Task: estimate the HSE06 hybrid DFT result for the O interstitial near the SiO$_2$/4H-SiC(1$\bar{1}$00) interface (0.1 Å from interface 2 in a-SiO$_2$, bonded to 3 Si for q = +2 and to 2 Si for q = -2) (remark: one site in one model; the defect moves or rebonds away from this site; this method missed its lab check).
Answer: isotropic C$\bar{1}$3 hyperfine parameter of the atom with the largest spin population, charge +1 107.9 MHz